Computed values

Task: estimate the r²SCAN result for Rb2ZnSiTe4 (#121).
Answer: energy of formation -0.75 eV per atom

Q: What does r2SCAN+rVV10 give for HgBe4Te5 (mercury beryllium telluride) (#21)?
A: The bulk modulus is 57 GPa.